First-principles data

formula  symmetry  functional  inverse volume compressibility [GPa]
Mo<sub>2</sub>NiIr  Pmm2  r2SCAN  291
Ta<sub>3</sub>VRu  C2/m  r2SCAN  223